{"formula": "Ni3Zn3Sn2", "sg": "Pmm2", "case": "+2% uniaxial strain along [001], other dimensions held", "xc": "MACE-MPA-0 (machine-learned potential)", "strain energy Es [meV/atom]": 2.099, "tension-positive uniaxial stress [GPa]": 2.129}
{"formula": "lead cadmium selenide (PbCd2Se3)", "sg": "#164", "xc": "r²SCAN", "mean atomic volume [A^3/atom]": 25.1}